Crystal  Space group  Functional  Result
InGa$_{3}$Al$_{8}$As$_{12}$  Cm  DFT (r2SCAN)  crystallographic density D$_{x}$ 4.281 g/cm^3; mean distance to the closest neighbouring atom 2.459 Å; a-axis length 13.39 Å; lattice constant b 12.12 Å; lattice parameter c 6.986 Å; β (conventional cell) 100.1 degrees
LaYMo2O8  I-4m2  DFT (PBEsol)  mean density of states in a window of roughly ±0.4 eV centred on E$_{F}$ 0.534 states/eV per atom; spin polarization P close to the Fermi level 56.30 %; maximum zone-centre vibrational frequency of the computational cell 845.8 cm^-1; maximum atom-resolved spin moment 0.505 Bohr magnetons